Simulation summary

H-covered Si(110), reaction GeCl4(g) + H* → GeCl3* + HCl(g) (exchange with a surface group; the two bonds swap partners) at a surface Si atom, 1.25 nm² cell | transition-state theory on HSE06-D3(BJ)//r²SCAN+rVV10 with a CCSD(T) cluster correction (remark: not checked against measurements) | decadic logarithm of the unimolecular rate constant (s⁻¹) for reaction of the adsorbed complex at 800 °C 0.6 | decadic logarithm of the unimolecular rate constant (s⁻¹) for reaction of the adsorbed complex at 1000 °C 2.6
α-cristobalite SiO2(101) with 4.9 F per nm², etch step (*O)SiF3 + *Si-F → *O-*Si + SiF4(g) (SiF4 leaving, with a neighbour's F; once the site has reacted with 2 HF), 1.63 nm² cell | transition-state theory on HSE06-D3(BJ)//r²SCAN+rVV10 (remark: r2SCAN+rVV10 missed its lab check on barriers; a lower path may exist) | log10 k for crossing the barrier at 25 °C (k in s⁻¹) -39.0 | log10 k for crossing the barrier at 250 °C (k in s⁻¹) -17.1 | log10 k for crossing the barrier at 600 °C (k in s⁻¹) -5.5